Calculated properties

TiNbNi2Zn2 (P-3m1), at 10 GPa; r2SCAN; theoretical band gap E_g: 0.0 eV
CsRbLa2O4 (P-6m2); HISS; theoretical band gap E_g: 5.1 eV
NiCuIn (Amm2); HSE06; theoretical band gap E_g: 0.0 eV
tetragonal CuInSn (P42/mmc); HSE06; theoretical band gap E_g: 0.0 eV
tetragonal K2CdSiSe4 (I-42m), on the lattice of Ag2CdSiSe4; rSCAN; theoretical band gap E_g: 1.6 eV
trigonal HgBeZnTe3 (P3m1); HSE12s; theoretical band gap E_g: 1.5 eV
trigonal LiTiTe2 (P-3m1), on the lattice of LiScTe2; HSE06 (remark: doubtful); theoretical band gap E_g: 1.2 eV
tetragonal AlBP2 (P-4m2); r2SCAN0; theoretical band gap E_g: 2.2 eV
tetragonal Rb2Mg2H4ClF (I4/mmm); r2SCANh; theoretical band gap E_g: 3.3 eV
triclinic La5YMo2O12 (P1); r2SCAN (remark: not the ground state); theoretical band gap E_g: 1.3 eV
LiSO3F (C2/m), -0.75% biaxial strain in the (001) plane; HSE06+D3(BJ); theoretical band gap E_g: 8.2 eV
Cu2InAlSe4 (I-4); HISS; theoretical band gap E_g: 2.1 eV
tetragonal silver aluminum sulfide (P-4m2), at 0.5 GPa; r2SCAN; theoretical band gap E_g: 2.1 eV [experiment: AgAlS2 (chalcopyrite, I-42d) at ambient pressure: band gap = 3.13 eV]
rhombohedral CaAl2As2 (R-3m), on the lattice of CaIn2As2; r2SCAN0; theoretical band gap E_g: 1.4 eV
rhombohedral tellurium disulfide (R-3m), -3% biaxial strain in the (0001) plane, other dimensions held; DD-PBE0 (remark: doubtful: the step to a band edge, which was taken from another method's bands, may not hold here); theoretical band gap E_g: 0.9 eV
Al6WO12 (R-3); DSH; theoretical band gap E_g: 5.8 eV